DFT results

Q: What does r2SCAN meta-GGA give for NaPaO3 [R3c]?
A: The E_f is -3.31 eV per atom.

Task: estimate the r2SCAN meta-GGA result for yttrium zirconate [Fd-3m, cubic].
Answer: net magnetic moment μ 0.00 μ_B/atom

Task: estimate the r2SCAN meta-GGA result for Hf2NiGe2PS [P4/nmm, tetragonal].
Answer: modulus of rigidity (G) 94 GPa and Young's modulus 232 GPa

Q: What does HSE06, as a correction to r²SCAN+rVV10 give for KW2O4F5(001) [C2/c, monoclinic]?
A: The HSE06 ionisation potential (IP) is 10.16 eV and the EA (HSE06, most stable surface) is 5.72 eV.

Q: What does r2SCAN meta-GGA give for Co15Ni2Sn [Cmcm, orthorhombic]?
A: The E_f is 0.01 eV per atom.

Task: estimate the HSE06 hybrid DFT result for PbZn31Te32 [P-4m2, tetragonal].
Answer: theoretical energy gap 1.13 eV

Q: What does r²SCAN+rVV10 give for Ag12Te [P4/nmm, tetragonal]?
A: The net magnetic moment μ is 0.00 μ_B/atom.

Q: What does r2SCAN meta-GGA give for Cu6MgO8 [Fm-3m, cubic] (remark: the magnetic order is undecided)?
A: The maximum local magnetic moment is 0.46 μ_B, the net magnetization is 0.13 T, the magnitude of the spin polarisation P at the Fermi energy is 64 % and the lowest energy among non-FM spin configurations, referenced to FM is -12 meV per magnetic atom.

Q: What does r²SCAN+D4 give for ordered Hf1.5Ti0.5Po [P4mm, tetragonal]?
A: The net magnetic moment μ is 0.00 μ_B/atom.

Q: What does DFT-LDA give for CuMg4O5 [Pnnm] (compare: mixture)?
A: The V_LDA is 9.06 Å3/atom, the E_f (LDA) is -2.556 eV per atom and the highest LDA on-site magnetic moment is 0.30 μ_B.

Task: estimate the r2SCAN meta-GGA result for Ba2MgTeO6 [R-3m, rhombohedral].
Answer: ρ 6.19 g/cm^3, decomposition energy (negative if stable) 19 meV atom⁻¹ and E_coh 5.01 eV per atom

Task: estimate the r2SCAN meta-GGA result for ZrAl2Sn [I4/mmm, tetragonal].
Answer: net magnetic moment μ 0.00 μ_B/atom